Calculated properties

PET-MAD-S 1.6 (machine-learned potential) predicts that MoRuGe (P-6m2) has a heat of formation of -0.08 eV/atom. PET-OMat-S (machine-learned potential) predicts that Al<sub>2</sub>CS (P-4m2) has a heat of formation of -0.55 eV/atom. vdW-DF3-opt2 predicts that WGaS<sub>4</sub> (C2/m) has a heat of formation of -0.62 eV/atom. PBEsol predicts that Sc<sub>2</sub>ZrGa (Pmm2) has a heat of formation of -0.27 eV/atom. vdW-DF2 gives Ba2AuBi (Fm-3m) a heat of formation of -1.09 eV/atom. optB86b-vdW predicts that Cd<sub>3</sub>Pt<sub>4</sub>Cu (I4/mmm) (remark: doubtful: it includes the strain energy of another functional's geometry) has a heat of formation of -0.25 eV/atom. LAK predicts that Mg<sub>4</sub>Cu<sub>2</sub>SnGe (P-6m2) (remark: doubtful: it includes the strain energy of another functional's geometry) has a heat of formation of 0.05 eV/atom. PET-OMat-S (machine-learned potential) predicts that InAlGa₂P₂Bi₂ (Amm2) has a heat of formation of -0.07 eV/atom. PET-MAD-S 1.6 (machine-learned potential) predicts that BaHgSe<sub>2</sub> (Amm2) has a heat of formation of -1.39 eV/atom. PBEsol gives B<sub>3</sub>P<sub>2</sub>Sb (P3m1) a heat of formation of -0.02 eV/atom. r2SCAN+D4 gives LiSb<sub>3</sub>O<sub>4</sub>Br<sub>2</sub> (Amm2) (remark: doubtful: it includes the strain energy of another functional's geometry) a heat of formation of -1.47 eV/atom. rev-vdW-DF2 predicts that Cd<sub>4</sub>SnTe<sub>5</sub> (I4/mmm) has a heat of formation of -0.29 eV/atom.